- Nb10PbSi (space group C2/m): PBEsol (remark: without LO-TO splitting) highest Γ-point phonon frequency 284 cm-1
- ordered BaSn0.5Ge0.5 (space group Amm2), +2.25% equibiaxial strain in (001): r2SCAN (remark: without LO-TO splitting) highest Γ-point phonon frequency 156 cm-1
- Al3B2As5 (space group R3m), +1.2% equibiaxial strain in (10-10): PBEsol (remark: without LO-TO splitting) highest Γ-point phonon frequency 640 cm-1
- SrCa5Te6 (space group C2/m): r2SCAN (remark: without LO-TO splitting) highest Γ-point phonon frequency 213 cm-1
- Ta2W3Mo4 (space group P-3m1): PBEsol (remark: without LO-TO splitting) highest Γ-point phonon frequency 252 cm-1
- Ba3Cr2S6 (space group I4/mmm): PET-OMat-S (machine-learned potential) (remark: without LO-TO splitting) highest Γ-point phonon frequency 383 cm-1
- Mg4TaVAs6 (space group Cm): PET-OMAD-S (machine-learned potential) (remark: without LO-TO splitting) highest Γ-point phonon frequency 351 cm-1
- β-SrCN2: r2SCAN (remark: without LO-TO splitting) highest Γ-point phonon frequency 2071 cm-1
- HfZr2Ni (space group P4/mmm): r2SCAN (remark: without LO-TO splitting) highest Γ-point phonon frequency 182 cm-1
- InAl2NP2 (space group Imm2): PBEsol (remark: without LO-TO splitting) highest Γ-point phonon frequency 709 cm-1
- double perovskite MgLa2GeO6: PBEsol (remark: without LO-TO splitting) highest Γ-point phonon frequency 707 cm-1
- TaVSn2 (space group I4mm): LDA (remark: without LO-TO splitting) highest Γ-point phonon frequency 232 cm-1
- V2Pd (space group Fmmm): HSE12s (remark: without LO-TO splitting) highest Γ-point phonon frequency 324 cm-1
- CuPt-ordered GaP0.5As0.5: PET-OMAD-S (machine-learned potential) (remark: without LO-TO splitting) highest Γ-point phonon frequency 347 cm-1
- ZrNi2Hg3 (space group P6/mmm): N12 (remark: without LO-TO splitting) highest Γ-point phonon frequency 260 cm-1
- VPd2Al (space group Fm-3m): r2SCAN (remark: not the ground state; without LO-TO splitting) highest Γ-point phonon frequency 260 cm-1